Computed values

[CCSD(T) with measured sublimation enthalpies] reaction Ir(EtCp)(cod)(g) + 9/2 CH3CH(CH3)OH(g) → Ir(s) + 9/2 CH3C(CH3)O(g) + 15/2 C2H4(g), cod: 1,5-cyclooctadiene: ΔH_rxn(298 K) = 5.39 eV
[LAK on r2SCAN geometries] amorphous In-Ga-O with In:Ga = 2:1, Ga atom (bonded to 5 O; 3.44 Å from the defect) at interstitial H (charge +1; as a hydroxyl; nearest metals Ga at 2.5 Å, Ga at 2.6 Å, In at 2.7 Å, In at 2.8 Å and In at 2.9 Å) (remark: such values missed their lab check; a learned potential made the glass): ⁷¹Ga C_Q = -19.5 MHz
[RPBE//rev-vdW-DF2] reaction ScCp3(g) + 3 Al(C2H5)3(g) → Al3Sc(s) + 3 CpH(g) + 9 C2H4(g) + 3 H2(g) (remark: this method missed its lab check, putting depositions too far uphill): electronic energy of reaction = 7.62 eV, Gibbs reaction energy at 200 °C, all gases at 1 bar each = -0.52 eV, Gibbs reaction energy at 300 °C, all gases at 1 bar each = -1.98 eV, Gibbs reaction energy at 400 °C, all gases at 1 bar each = -3.41 eV
[HSE06] B4C (Cm), S on the C site (SC), 2a site, CN = 6 (B), d_avg = 1.74 Å (remark: the host's gap may be too narrow): ε(0/+2) − Ev = 1.79 eV, Ec − ε(0/+2) = 2.01 eV
[r2SCAN+rVV10] clean Ru(0001) surface, reaction SiMe2Cl2 → SiC2H6* + Cl* + Cl* (SiMe2Cl2 = dichlorodimethylsilane), 1.01 nm² supercell: dTS(Si–Cl) of the bond cleaved in the reaction = 2.19 Å, lower bound on ν_imag of the transition state = 174 cm^-1
[r2SCAN+rVV10] free-standing (0001) film of 8 cation layers cut from layered hexagonal (P63/mmc) ZnO, orientation given in the axes of a 3.4 × 3.4 × 4.4 Å cell, both faces clean (remark: not checked against measurements): surface stress component parallel to the 3.42 Å lattice vector (positive = tensile) = 2.94 N/m, transverse surface stress (90° to the 3.42 Å cell axis, tensile > 0) = 2.93 N/m, absolute shear surface stress along the 3.42 Å lattice vector = 0.01 N/m
[ωB97M-V/C-PCM//B3LYP-D4 with no outer waters] aqueous half-reaction [RuOF3(OH)(H2O)] + 2 H⁺ + 2 e⁻ ⇌ [RuF3(OH)(H2O)2] (remark: the same calculation in ωB97M-V/SMD missed its lab check): standard electrode potential vs SHE = 1.75 V
[r2SCAN-D4//ωB97X-D3(BJ)] the gas-phase dissociation Zr(OMe)3(SMe) → Zr(OMe)3 + SMe (remark: not checked against measurements): bond strength (BDE, 0 K) = 3.54 eV
[ωB97M-V//r2SCAN+rVV10] amorphous GaF3 model, reaction Ga* + F* + Hhfac(g) → Ga(hfac)* + HF(g) at a top Ga atom (originally bonded to 5 F), 1.39 nm² surface cell (remark: not checked against measurements; one site of one small amorphous model): ligand-uptake reaction energy = -0.76 eV
[r2SCAN+rVV10] scandium-doped wurtzite GaN (37.5% of cation sites), zero stress, single Ga30Sc18N48 SQS, homogeneous polarization switching via the nonpolar h-BN-like phase: switched charge density along c divided by two (Ps) = 114.2 μC cm⁻², average anion displacement relative to the cations = 1.164 Å, path-averaged effective charge of an anion = -3.02 e
[PBE0-D3(BJ)//ωB97X-D3(BJ)] gaseous Ti(OtBu)2, name: bis(tert-butoxo)titanium (remark: not checked against measurements): vertical ionization potential = 6.32 eV, adiabatic ionization energy = 6.06 eV, E(neutral) − E(anion) with both at the neutral equilibrium geometry = 0.37 eV, EA_ad = 0.44 eV, anion VDE = 0.45 eV
[ωB97M-V//ωB97X-D3(BJ)] gaseous TaCl3(NMe2)⁺, cation of: trichloro(dimethylamido)tantalum: ground state multiplicity M = 1
[rev-vdW-DF2] atomic fluorine on the bare Cu(100) surface, adsorbate surface density 0.99 × 10¹⁸ m⁻²: shortest bond from adsorbate F to surface Cu = 1.97 Å
[transition-state theory on HSE06-D3(BJ)//r2SCAN+rVV10] amorphous TiO2 with 4.1 OH/nm², reaction O-H* + HfCl4 → O-HfCl3* + HCl at a full inhibitor layer of pyridine (bound by pyridine + H* → C5H6N*; 1.4 per nm²), in-plane cell area 1.46 nm², pressure of the gas 10 Pa (remark: not checked against measurements; from a constrained structure, not a true saddle; includes a rearrangement of the surface; one patch of a glass that a learned potential made; the reference layer relaxed to a lower form; with estimated vibrations): Arrhenius activation energy at 250 °C, relative to the adsorbed state = 0.36 eV, log10 of the rate constant from the adsorbed state in s⁻¹ at 250 °C = 9.7, lg of the reactive collision probability at the surface at 250 °C = 0.0
[HSE06] monoclinic HfO2 (P21/c), S on O's site, on the 4e site with 3 Hf + 1 O neighbours at a mean 2.19 Å, with the pure elements as reservoirs (remark: not checked against measurements): defect formation enthalpy with the Fermi energy at midgap = 5.10 eV, most stable charge state with the Fermi level at midgap = 0.00 e, defect formation energy ΔHD,q (q = +4, EF = EV) = -1.94 eV, defect formation energy ΔHD,q (q = +2, EF = EV) = 1.07 eV, defect formation energy ΔHD,q (q = 0, EF = EV) = 5.10 eV, defect formation energy ΔHD,q (q = -2, EF = EV) = 16.38 eV
[r2SCAN] InGaZnO4 with an amorphous structure, O atom (bonded to 1 In and 3 Zn; 3.20 Å from the defect) at an O vacancy (charge 0; the missing O was bonded to 2 Ga and 1 Zn; nearest metals Ga at 1.1 Å, Zn at 2.1 Å, Ga at 2.8 Å, Ga at 3.0 Å and Ga at 3.2 Å) (remark: such values missed their lab check; a learned potential made the glass): NQCC C_Q for ¹⁷O = -1.82 MHz, quadrupolar asymmetry parameter ηQ = 0.19